| formula | symmetry | system | functional | remark | Eb of interstitial C to the vacancy (no ZPE, Eb > 0 for attraction) [eV] | Eb(C–vacancy) for interstitial C (positive = bound, incl. r²SCAN ZPE) [eV] |
|---|---|---|---|---|---|---|
| B2Ta | P6/mmm | C bound to the Ta vacancy, C with 3 B in its coordination shell, host B pushed out of the lattice sites | PBEsol on rescaled r2SCAN geometries | not checked against measurements; the real crystal is probably full of vacancies, unlike this ideal one | 1.23 | 1.23 |
| N6Ta5 | P6_3/mcm | C bound to the N vacancy, C coordination: 5 Ta + 1 N | PBEsol on rescaled r2SCAN geometries | not checked against measurements; the real crystal is probably full of vacancies, unlike this ideal one | 5.44 | 5.45 |